Relaxed structures from a DFT study of (CH3)2NNH2 adsorbed on Ir(111) precovered with 2.9 CH2CHCH2 per nm²

They can include metastable forms and reference structures, such as a clean host or a free molecule. Learned potentials proposed many of the starting structures, and made any amorphous part.

A slab (C11H23Ir96N2), relaxed in rev-vdW-DF2 with the first 64 atoms held:
132
Lattice="10.9144 0 0 -5.4572 9.4522 0 0 0 27.5" pbc="T T F"
Ir 1.364 0.788 6
Ir 4.093 0.788 6
Ir 6.822 0.788 6
Ir 9.55 0.788 6
Ir 0 3.151 6
Ir 2.729 3.151 6
Ir 5.457 3.151 6
Ir 8.186 3.151 6
Ir -1.364 5.514 6
Ir 1.364 5.514 6
Ir 4.093 5.514 6
Ir 6.822 5.514 6
Ir -2.729 7.877 6
Ir 0 7.877 6
Ir 2.729 7.877 6
Ir 5.457 7.877 6
Ir 0 0 8.228
Ir 2.729 0 8.228
Ir 5.457 0 8.228
Ir 8.186 0 8.228
Ir -1.364 2.363 8.228
Ir 1.364 2.363 8.228
Ir 4.093 2.363 8.228
Ir 6.822 2.363 8.228
Ir -2.729 4.726 8.228
Ir 0 4.726 8.228
Ir 2.729 4.726 8.228
Ir 5.457 4.726 8.228
Ir -4.093 7.089 8.228
Ir -1.364 7.089 8.228
Ir 1.364 7.089 8.228
Ir 4.093 7.089 8.228
Ir 0 1.575 10.456
Ir 2.729 1.575 10.456
Ir 5.457 1.575 10.456
Ir 8.186 1.575 10.456
Ir -1.364 3.938 10.456
Ir 1.364 3.938 10.456
Ir 4.093 3.938 10.456
Ir 6.822 3.938 10.456
Ir -2.729 6.301 10.456
Ir 0 6.301 10.456
Ir 2.729 6.301 10.456
Ir 5.457 6.301 10.456
Ir -4.093 8.665 10.456
Ir -1.364 8.665 10.456
Ir 1.364 8.665 10.456
Ir 4.093 8.665 10.456
Ir 1.364 0.788 12.684
Ir 4.093 0.788 12.684
Ir 6.822 0.788 12.684
Ir 9.55 0.788 12.684
Ir 0 3.151 12.684
Ir 2.729 3.151 12.684
Ir 5.457 3.151 12.684
Ir 8.186 3.151 12.684
Ir -1.364 5.514 12.684
Ir 1.364 5.514 12.684
Ir 4.093 5.514 12.684
Ir 6.822 5.514 12.684
Ir -2.729 7.877 12.684
Ir 0 7.877 12.684
Ir 2.729 7.877 12.684
Ir 5.457 7.877 12.684
Ir 0.007 0.009 14.915
Ir 2.753 0.009 14.903
Ir 5.467 0.004 14.91
Ir 8.204 0 14.918
Ir -1.349 2.352 14.914
Ir 1.371 2.351 14.927
Ir 4.108 2.353 14.899
Ir 6.836 2.36 14.921
Ir -2.72 4.714 14.9
Ir 0.005 4.726 14.939
Ir 2.72 4.702 14.884
Ir 5.469 4.73 14.924
Ir -4.092 7.091 14.902
Ir -1.351 7.091 14.917
Ir 1.341 7.078 14.893
Ir 4.089 7.084 14.895
Ir 4.089 3.954 17.029
Ir 2.698 6.266 17.034
Ir 1.378 8.622 17.027
Ir -4.052 8.671 17.034
Ir 2.789 1.57 17.147
Ir -1.4 3.934 17.051
Ir -2.761 6.292 17.05
Ir 5.446 6.309 17.147
Ir 4.101 8.633 17.119
Ir 8.204 1.534 17.151
Ir -0.011 1.582 17.158
Ir 5.495 1.588 17.16
Ir 1.397 3.899 17.191
Ir 6.816 3.96 17.17
Ir -1.349 8.67 17.151
Ir -0.008 6.263 17.329
C 7.592 1.276 19.169
C 6.272 1.98 19.154
C 2.631 2.091 19.194
C 0.159 2.206 19.195
C 1.435 2.986 19.172
C 6.458 3.465 19.2
N 4.485 8.319 19.184
C -1.172 8.371 19.248
C -0.983 6.915 19.286
H 7.478 0.207 19.436
N 5.025 6.958 19.428
H 5.221 9.005 19.414
H 3.543 2.591 19.549
H -0.712 2.812 19.492
H 3.096 6.116 19.462
H -1.88 6.302 19.452
C 0.278 6.279 19.46
H 5.561 3.984 19.562
H -0.31 8.927 19.642
H -3.948 7.685 19.731
H -2.098 8.713 19.728
H 2.474 1.158 19.765
H 5.492 1.573 19.824
H 8.352 1.747 19.822
H 7.341 3.781 19.786
H 1.117 6.911 19.767
H 3.675 8.486 19.802
H 0.221 1.325 19.87
H 1.495 3.845 19.865
H 0.292 5.269 19.873
C 3.978 6.19 20.122
H 4.35 5.177 20.312
C 6.235 7.059 20.264
H 6.651 6.05 20.376
H 3.717 6.674 21.084
H 5.998 7.485 21.257

A slab (C11H23Ir96N2), relaxed in rev-vdW-DF2 with the first 64 atoms held:
132
Lattice="10.9144 0 0 -5.4572 9.4522 0 0 0 27.5" pbc="T T F"
Ir 1.364 0.788 6
Ir 4.093 0.788 6
Ir 6.822 0.788 6
Ir 9.55 0.788 6
Ir 0 3.151 6
Ir 2.729 3.151 6
Ir 5.457 3.151 6
Ir 8.186 3.151 6
Ir -1.364 5.514 6
Ir 1.364 5.514 6
Ir 4.093 5.514 6
Ir 6.822 5.514 6
Ir -2.729 7.877 6
Ir 0 7.877 6
Ir 2.729 7.877 6
Ir 5.457 7.877 6
Ir 0 0 8.228
Ir 2.729 0 8.228
Ir 5.457 0 8.228
Ir 8.186 0 8.228
Ir -1.364 2.363 8.228
Ir 1.364 2.363 8.228
Ir 4.093 2.363 8.228
Ir 6.822 2.363 8.228
Ir -2.729 4.726 8.228
Ir 0 4.726 8.228
Ir 2.729 4.726 8.228
Ir 5.457 4.726 8.228
Ir -4.093 7.089 8.228
Ir -1.364 7.089 8.228
Ir 1.364 7.089 8.228
Ir 4.093 7.089 8.228
Ir 0 1.575 10.456
Ir 2.729 1.575 10.456
Ir 5.457 1.575 10.456
Ir 8.186 1.575 10.456
Ir -1.364 3.938 10.456
Ir 1.364 3.938 10.456
Ir 4.093 3.938 10.456
Ir 6.822 3.938 10.456
Ir -2.729 6.301 10.456
Ir 0 6.301 10.456
Ir 2.729 6.301 10.456
Ir 5.457 6.301 10.456
Ir -4.093 8.665 10.456
Ir -1.364 8.665 10.456
Ir 1.364 8.665 10.456
Ir 4.093 8.665 10.456
Ir 1.364 0.788 12.684
Ir 4.093 0.788 12.684
Ir 6.822 0.788 12.684
Ir 9.55 0.788 12.684
Ir 0 3.151 12.684
Ir 2.729 3.151 12.684
Ir 5.457 3.151 12.684
Ir 8.186 3.151 12.684
Ir -1.364 5.514 12.684
Ir 1.364 5.514 12.684
Ir 4.093 5.514 12.684
Ir 6.822 5.514 12.684
Ir -2.729 7.877 12.684
Ir 0 7.877 12.684
Ir 2.729 7.877 12.684
Ir 5.457 7.877 12.684
Ir 0.008 0.014 14.897
Ir 2.741 0.023 14.888
Ir 5.468 0.008 14.915
Ir 8.182 0.004 14.886
Ir 1.365 2.35 14.913
Ir -1.341 2.363 14.935
Ir 6.817 2.357 14.911
Ir -2.717 4.727 14.911
Ir -0.012 4.718 14.887
Ir 2.722 4.713 14.893
Ir 5.451 4.708 14.885
Ir -4.065 7.076 14.893
Ir -1.367 7.083 14.906
Ir 1.385 7.091 14.933
Ir 4.088 7.086 14.89
Ir 4.107 2.351 14.981
Ir 8.198 1.571 17.037
Ir 6.803 3.943 17.041
Ir 1.333 3.955 17.035
Ir 0.021 6.299 17.039
Ir 5.484 6.325 17.029
Ir -4.077 8.636 17.026
Ir -1.383 8.653 17.04
Ir 4.096 8.657 17.035
Ir 4.084 3.967 17.124
Ir 2.704 1.551 17.17
Ir -1.361 3.95 17.173
Ir 2.743 6.306 17.159
Ir 1.385 8.665 17.161
Ir -0.017 1.548 17.333
Ir 5.474 1.583 17.346
Ir -2.729 6.316 17.334
N 3.92 4.509 19.182
C 5.575 0.542 19.302
C 2.247 1.439 19.257
C 0.825 1.859 19.329
C -1.641 4.28 19.264
C -2.708 5.307 19.301
C 1.187 8.979 19.251
C -0.269 0.946 19.394
C 5.83 1.939 19.433
N 3.133 5.768 19.354
C -2.475 6.709 19.435
H 1.354 4.689 19.525
H 4.87 4.683 19.536
H 7.198 4.939 19.536
H 4.576 0.181 19.57
H 2.387 0.403 19.605
H 4.887 6.911 19.557
H 5.404 9.338 19.561
H 6.851 2.264 19.657
H 0.625 2.882 19.653
H 8.969 3.338 19.741
H -0.709 4.65 19.715
H -1.463 7.048 19.683
H 0.881 8.044 19.736
H 2.138 9.347 19.668
H 9.693 1.286 19.81
H 3.473 3.774 19.75
H -3.272 7.346 19.83
H 2.915 2.088 19.852
H 5.062 2.539 19.925
C 1.921 5.422 20.118
C 3.955 6.729 20.12
H 1.31 6.323 20.227
H 3.4 7.672 20.187
H 2.188 5.023 21.115
H 4.165 6.335 21.132

A slab (C11H23Ir96N2), relaxed in rev-vdW-DF2 with the first 64 atoms held:
132
Lattice="10.9144 0 0 -5.4572 9.4522 0 0 0 27.5" pbc="T T F"
Ir 1.364 0.788 6
Ir 4.093 0.788 6
Ir 6.822 0.788 6
Ir 9.55 0.788 6
Ir 0 3.151 6
Ir 2.729 3.151 6
Ir 5.457 3.151 6
Ir 8.186 3.151 6
Ir -1.364 5.514 6
Ir 1.364 5.514 6
Ir 4.093 5.514 6
Ir 6.822 5.514 6
Ir -2.729 7.877 6
Ir 0 7.877 6
Ir 2.729 7.877 6
Ir 5.457 7.877 6
Ir 0 0 8.228
Ir 2.729 0 8.228
Ir 5.457 0 8.228
Ir 8.186 0 8.228
Ir -1.364 2.363 8.228
Ir 1.364 2.363 8.228
Ir 4.093 2.363 8.228
Ir 6.822 2.363 8.228
Ir -2.729 4.726 8.228
Ir 0 4.726 8.228
Ir 2.729 4.726 8.228
Ir 5.457 4.726 8.228
Ir -4.093 7.089 8.228
Ir -1.364 7.089 8.228
Ir 1.364 7.089 8.228
Ir 4.093 7.089 8.228
Ir 0 1.575 10.456
Ir 2.729 1.575 10.456
Ir 5.457 1.575 10.456
Ir 8.186 1.575 10.456
Ir -1.364 3.938 10.456
Ir 1.364 3.938 10.456
Ir 4.093 3.938 10.456
Ir 6.822 3.938 10.456
Ir -2.729 6.301 10.456
Ir 0 6.301 10.456
Ir 2.729 6.301 10.456
Ir 5.457 6.301 10.456
Ir -4.093 8.665 10.456
Ir -1.364 8.665 10.456
Ir 1.364 8.665 10.456
Ir 4.093 8.665 10.456
Ir 1.364 0.788 12.684
Ir 4.093 0.788 12.684
Ir 6.822 0.788 12.684
Ir 9.55 0.788 12.684
Ir 0 3.151 12.684
Ir 2.729 3.151 12.684
Ir 5.457 3.151 12.684
Ir 8.186 3.151 12.684
Ir -1.364 5.514 12.684
Ir 1.364 5.514 12.684
Ir 4.093 5.514 12.684
Ir 6.822 5.514 12.684
Ir -2.729 7.877 12.684
Ir 0 7.877 12.684
Ir 2.729 7.877 12.684
Ir 5.457 7.877 12.684
Ir 0.002 0.002 14.902
Ir 6.83 2.346 14.921
Ir 1.358 2.361 14.9
Ir 4.106 2.351 14.919
Ir 9.548 2.361 14.929
Ir -2.714 4.722 14.911
Ir 0 4.727 14.915
Ir 2.734 4.734 14.892
Ir 5.483 4.732 14.89
Ir -4.081 7.089 14.927
Ir -1.356 7.076 14.905
Ir 1.369 7.079 14.925
Ir 4.105 7.087 14.9
Ir -2.732 9.442 14.901
Ir 0.008 9.439 14.92
Ir 2.723 9.444 14.914
Ir 1.413 3.947 17.042
Ir 6.834 3.912 17.044
Ir -1.402 8.661 17.042
Ir 4.101 8.658 17.018
Ir 2.72 1.583 17.082
Ir 4.112 3.957 17.052
Ir -0.02 6.312 17.148
Ir 8.187 1.541 17.17
Ir 0 1.586 17.178
Ir 5.439 1.575 17.153
Ir -1.325 3.947 17.152
Ir -2.715 6.265 17.155
Ir 2.781 6.29 17.166
Ir 5.485 6.295 17.171
Ir 1.375 8.625 17.177
Ir -4.109 8.696 17.168
C 8.795 1.415 19.207
C -0.749 2.018 19.17
C -0.801 3.508 19.176
C -3.341 6.061 19.182
C 6.24 6.732 19.163
C 0.136 6.924 19.181
C 2.607 6.87 19.199
C 1.388 7.742 19.169
C -4.551 8.222 19.197
N 5.312 1.483 19.29
H 5.573 0.506 19.485
H 4.124 3.789 19.465
H 0.163 3.964 19.452
H 7.512 5.001 19.474
H 3.509 7.395 19.545
H -0.756 7.496 19.48
H 5.448 8.729 19.535
H 8.782 0.375 19.566
H 6.034 2.085 19.723
H 0.009 1.552 19.827
H 8.093 2.021 19.814
H -1.608 3.94 19.795
H 2.471 5.944 19.788
H 0.201 6.006 19.791
H 5.465 6.292 19.818
H -2.58 6.571 19.8
H -3.693 8.582 19.787
N 4.011 1.734 19.889
H 1.428 8.589 19.888
C 3.938 3.119 20.328
H -1.637 9.217 20.586
H 2.922 3.314 20.698
C 3.77 0.792 20.976
H 4.676 3.343 21.131
H 2.755 0.965 21.358
H 4.495 0.907 21.81

A slab (C11H23Ir96N2), relaxed in rev-vdW-DF2 with the first 64 atoms held:
132
Lattice="10.9144 0 0 -5.4572 9.4522 0 0 0 27.5" pbc="T T F"
Ir 1.364 0.788 6
Ir 4.093 0.788 6
Ir 6.822 0.788 6
Ir 9.55 0.788 6
Ir 0 3.151 6
Ir 2.729 3.151 6
Ir 5.457 3.151 6
Ir 8.186 3.151 6
Ir -1.364 5.514 6
Ir 1.364 5.514 6
Ir 4.093 5.514 6
Ir 6.822 5.514 6
Ir -2.729 7.877 6
Ir 0 7.877 6
Ir 2.729 7.877 6
Ir 5.457 7.877 6
Ir 0 0 8.228
Ir 2.729 0 8.228
Ir 5.457 0 8.228
Ir 8.186 0 8.228
Ir -1.364 2.363 8.228
Ir 1.364 2.363 8.228
Ir 4.093 2.363 8.228
Ir 6.822 2.363 8.228
Ir -2.729 4.726 8.228
Ir 0 4.726 8.228
Ir 2.729 4.726 8.228
Ir 5.457 4.726 8.228
Ir -4.093 7.089 8.228
Ir -1.364 7.089 8.228
Ir 1.364 7.089 8.228
Ir 4.093 7.089 8.228
Ir 0 1.575 10.456
Ir 2.729 1.575 10.456
Ir 5.457 1.575 10.456
Ir 8.186 1.575 10.456
Ir -1.364 3.938 10.456
Ir 1.364 3.938 10.456
Ir 4.093 3.938 10.456
Ir 6.822 3.938 10.456
Ir -2.729 6.301 10.456
Ir 0 6.301 10.456
Ir 2.729 6.301 10.456
Ir 5.457 6.301 10.456
Ir -4.093 8.665 10.456
Ir -1.364 8.665 10.456
Ir 1.364 8.665 10.456
Ir 4.093 8.665 10.456
Ir 1.364 0.788 12.684
Ir 4.093 0.788 12.684
Ir 6.822 0.788 12.684
Ir 9.55 0.788 12.684
Ir 0 3.151 12.684
Ir 2.729 3.151 12.684
Ir 5.457 3.151 12.684
Ir 8.186 3.151 12.684
Ir -1.364 5.514 12.684
Ir 1.364 5.514 12.684
Ir 4.093 5.514 12.684
Ir 6.822 5.514 12.684
Ir -2.729 7.877 12.684
Ir 0 7.877 12.684
Ir 2.729 7.877 12.684
Ir 5.457 7.877 12.684
Ir 0.002 0.007 14.91
Ir 2.758 0 14.915
Ir 5.465 0.009 14.917
Ir 8.199 0 14.943
Ir -1.352 2.354 14.906
Ir 1.375 2.359 14.917
Ir 4.103 2.35 14.906
Ir 6.827 2.351 14.927
Ir 0.009 4.736 14.929
Ir 2.724 4.707 14.886
Ir 5.464 4.72 14.932
Ir 8.184 4.708 14.889
Ir -1.349 7.093 14.926
Ir 1.359 7.099 14.883
Ir 4.091 7.082 14.892
Ir 6.815 7.079 14.891
Ir 4.06 3.941 17.041
Ir -1.386 3.961 17.03
Ir 2.713 6.278 17.028
Ir -4.072 8.628 17.02
Ir 5.438 1.602 17.147
Ir -2.757 6.269 17.057
Ir 4.108 8.637 17.137
Ir 1.399 8.672 17.066
Ir 2.734 1.549 17.156
Ir 0.029 1.577 17.151
Ir 8.235 1.586 17.163
Ir 1.355 3.947 17.166
Ir 6.837 3.924 17.213
Ir 0.012 6.282 17.184
Ir 5.449 6.284 17.152
Ir -1.387 8.658 17.167
C 0.748 1.981 19.149
C 2.108 1.372 19.18
C 8.091 2.148 19.206
C 5.628 2.182 19.192
C 6.868 3.014 19.184
C 0.842 3.469 19.177
C 0.006 7.839 19.245
N 4.385 8.19 19.207
C 0.091 6.412 19.322
H 0.935 8.436 19.332
C -1.246 8.539 19.294
N 5.074 6.865 19.366
H 2.095 0.323 19.5
H 4.731 2.728 19.522
H 8.991 2.678 19.548
H -0.103 3.945 19.471
H 3.247 5.828 19.51
H -3.999 7.82 19.609
H 4.972 8.918 19.642
H 4.24 0.095 19.704
H 1.037 5.999 19.679
H -2.058 7.929 19.703
H 3.483 8.149 19.702
H 7.956 1.226 19.806
H 5.745 1.264 19.796
H -0.001 1.547 19.847
H 2.832 1.935 19.798
H 1.662 3.845 19.819
H -0.791 5.92 19.75
H 6.888 3.873 19.883
H 4.671 4.969 20.146
C 4.176 5.947 20.093
H 6.866 6.126 20.148
C 6.31 7.073 20.14
H 3.972 6.329 21.111
H 6.079 7.4 21.171

A slab (C11H23Ir96N2), relaxed in rev-vdW-DF2 with the first 64 atoms held:
132
Lattice="10.9144 0 0 -5.4572 9.4522 0 0 0 27.5" pbc="T T F"
Ir 1.364 0.788 6
Ir 4.093 0.788 6
Ir 6.822 0.788 6
Ir 9.55 0.788 6
Ir 0 3.151 6
Ir 2.729 3.151 6
Ir 5.457 3.151 6
Ir 8.186 3.151 6
Ir -1.364 5.514 6
Ir 1.364 5.514 6
Ir 4.093 5.514 6
Ir 6.822 5.514 6
Ir -2.729 7.877 6
Ir 0 7.877 6
Ir 2.729 7.877 6
Ir 5.457 7.877 6
Ir 0 0 8.228
Ir 2.729 0 8.228
Ir 5.457 0 8.228
Ir 8.186 0 8.228
Ir -1.364 2.363 8.228
Ir 1.364 2.363 8.228
Ir 4.093 2.363 8.228
Ir 6.822 2.363 8.228
Ir -2.729 4.726 8.228
Ir 0 4.726 8.228
Ir 2.729 4.726 8.228
Ir 5.457 4.726 8.228
Ir -4.093 7.089 8.228
Ir -1.364 7.089 8.228
Ir 1.364 7.089 8.228
Ir 4.093 7.089 8.228
Ir 0 1.575 10.456
Ir 2.729 1.575 10.456
Ir 5.457 1.575 10.456
Ir 8.186 1.575 10.456
Ir -1.364 3.938 10.456
Ir 1.364 3.938 10.456
Ir 4.093 3.938 10.456
Ir 6.822 3.938 10.456
Ir -2.729 6.301 10.456
Ir 0 6.301 10.456
Ir 2.729 6.301 10.456
Ir 5.457 6.301 10.456
Ir -4.093 8.665 10.456
Ir -1.364 8.665 10.456
Ir 1.364 8.665 10.456
Ir 4.093 8.665 10.456
Ir 1.364 0.788 12.684
Ir 4.093 0.788 12.684
Ir 6.822 0.788 12.684
Ir 9.55 0.788 12.684
Ir 0 3.151 12.684
Ir 2.729 3.151 12.684
Ir 5.457 3.151 12.684
Ir 8.186 3.151 12.684
Ir -1.364 5.514 12.684
Ir 1.364 5.514 12.684
Ir 4.093 5.514 12.684
Ir 6.822 5.514 12.684
Ir -2.729 7.877 12.684
Ir 0 7.877 12.684
Ir 2.729 7.877 12.684
Ir 5.457 7.877 12.684
Ir 1.37 2.343 14.913
Ir 4.094 2.347 14.896
Ir -1.359 2.365 14.901
Ir 6.811 2.356 14.933
Ir -2.724 4.723 14.917
Ir -0.005 4.718 14.881
Ir 2.74 4.729 14.911
Ir 5.472 4.723 14.892
Ir -4.081 7.09 14.913
Ir -1.368 7.103 14.932
Ir 1.381 7.081 14.897
Ir 4.107 7.089 14.932
Ir -5.443 9.445 14.919
Ir -2.727 9.437 14.913
Ir 2.751 9.447 14.883
Ir -0.003 9.451 14.928
Ir 8.19 1.531 17.026
Ir 0.048 6.287 17.034
Ir 5.495 6.251 17.049
Ir 2.702 1.588 17.062
Ir -1.353 3.943 17.145
Ir 1.367 3.929 17.058
Ir 4.107 3.926 17.054
Ir -4.09 8.623 17.145
Ir 1.42 8.64 17.053
Ir -0.017 1.603 17.16
Ir 5.48 1.574 17.177
Ir 6.825 3.908 17.167
Ir -2.693 6.297 17.159
Ir 2.752 6.274 17.203
Ir -1.334 8.633 17.171
Ir 4.112 8.681 17.199
C -2.063 4.339 19.146
C -0.418 1.186 19.198
C 7.512 3.693 19.172
C -2.172 5.821 19.172
C -4.681 8.48 19.185
C 4.895 9.146 19.179
C 4.176 0.731 19.265
C 5.372 1.516 19.317
C -1.268 8.751 19.306
H 3.204 1.247 19.371
N 2.611 6.543 19.373
H 9.591 1.701 19.548
H 7.562 2.638 19.469
H 1.645 4.003 19.467
H 4.204 4.386 19.481
H -1.226 6.299 19.46
H 1.691 6.993 19.473
H 6.198 7.426 19.506
H 3.312 7.274 19.558
H 6.25 0.991 19.712
H 5.261 2.533 19.695
H -2.155 8.271 19.715
H -0.33 8.322 19.683
H 0.454 1.536 19.78
H -1.294 3.89 19.799
H 6.776 4.223 19.806
H -2.996 6.201 19.805
H -3.94 9.027 19.796
H 4.167 8.773 19.931
C 1.632 4.622 20.401
C 4.033 4.957 20.428
N 2.723 5.577 20.443
H 0.667 5.148 20.45
H 4.816 5.727 20.505
H 1.724 3.959 21.273
H 4.105 4.28 21.29

A slab (C9H15Ir96), relaxed in rev-vdW-DF2 with the first 64 atoms held:
120
Lattice="10.9144 0 0 -5.4572 9.4522 0 0 0 27.5" pbc="T T F"
Ir 1.364 0.788 6
Ir 4.093 0.788 6
Ir 6.822 0.788 6
Ir 9.55 0.788 6
Ir 0 3.151 6
Ir 2.729 3.151 6
Ir 5.457 3.151 6
Ir 8.186 3.151 6
Ir -1.364 5.514 6
Ir 1.364 5.514 6
Ir 4.093 5.514 6
Ir 6.822 5.514 6
Ir -2.729 7.877 6
Ir 0 7.877 6
Ir 2.729 7.877 6
Ir 5.457 7.877 6
Ir 0 0 8.228
Ir 2.729 0 8.228
Ir 5.457 0 8.228
Ir 8.186 0 8.228
Ir -1.364 2.363 8.228
Ir 1.364 2.363 8.228
Ir 4.093 2.363 8.228
Ir 6.822 2.363 8.228
Ir -2.729 4.726 8.228
Ir 0 4.726 8.228
Ir 2.729 4.726 8.228
Ir 5.457 4.726 8.228
Ir -4.093 7.089 8.228
Ir -1.364 7.089 8.228
Ir 1.364 7.089 8.228
Ir 4.093 7.089 8.228
Ir 0 1.575 10.456
Ir 2.729 1.575 10.456
Ir 5.457 1.575 10.456
Ir 8.186 1.575 10.456
Ir -1.364 3.938 10.456
Ir 1.364 3.938 10.456
Ir 4.093 3.938 10.456
Ir 6.822 3.938 10.456
Ir -2.729 6.301 10.456
Ir 0 6.301 10.456
Ir 2.729 6.301 10.456
Ir 5.457 6.301 10.456
Ir -4.093 8.665 10.456
Ir -1.364 8.665 10.456
Ir 1.364 8.665 10.456
Ir 4.093 8.665 10.456
Ir 1.364 0.788 12.684
Ir 4.093 0.788 12.684
Ir 6.822 0.788 12.684
Ir 9.55 0.788 12.684
Ir 0 3.151 12.684
Ir 2.729 3.151 12.684
Ir 5.457 3.151 12.684
Ir 8.186 3.151 12.684
Ir -1.364 5.514 12.684
Ir 1.364 5.514 12.684
Ir 4.093 5.514 12.684
Ir 6.822 5.514 12.684
Ir -2.729 7.877 12.684
Ir 0 7.877 12.684
Ir 2.729 7.877 12.684
Ir 5.457 7.877 12.684
Ir 0.013 0.018 14.899
Ir 2.749 0.006 14.924
Ir 5.461 0 14.915
Ir 8.187 0.008 14.895
Ir -1.353 2.358 14.911
Ir 1.37 2.355 14.932
Ir 4.102 2.352 14.905
Ir 6.831 2.36 14.924
Ir -2.718 4.712 14.901
Ir 0.007 4.727 14.939
Ir 2.717 4.705 14.895
Ir 5.464 4.71 14.895
Ir -4.079 7.096 14.888
Ir -1.351 7.091 14.922
Ir 1.344 7.076 14.907
Ir 4.088 7.085 14.899
Ir 4.092 3.966 17.037
Ir 1.397 8.635 17.034
Ir 2.782 1.571 17.143
Ir -1.401 3.936 17.051
Ir -2.773 6.296 17.052
Ir 2.745 6.291 17.066
Ir 5.456 6.32 17.065
Ir 4.11 8.636 17.066
Ir -4.102 8.655 17.059
Ir 8.202 1.527 17.158
Ir -0.029 1.571 17.156
Ir 5.491 1.588 17.16
Ir 1.392 3.9 17.186
Ir 6.802 3.975 17.163
Ir -1.355 8.664 17.154
Ir 0.004 6.269 17.298
C 7.586 1.342 19.189
C 6.259 2.023 19.161
C 2.611 2.06 19.2
C 0.137 2.198 19.192
C 1.42 2.952 19.174
C 6.387 3.512 19.201
C -0.953 6.908 19.295
C -1.216 8.351 19.255
C 0.336 6.323 19.435
H 7.534 0.287 19.499
H -0.723 2.815 19.494
H 5.48 4.03 19.543
H -1.822 6.261 19.48
H 3.518 2.554 19.571
H 2.443 1.114 19.739
H 1.179 6.969 19.701
H -2.181 8.622 19.7
H -0.398 8.956 19.667
H 0.158 1.264 19.781
H 5.471 1.59 19.803
H 8.35 1.864 19.79
H 1.492 3.836 19.829
H 7.259 3.87 19.775
H 0.388 5.316 19.849
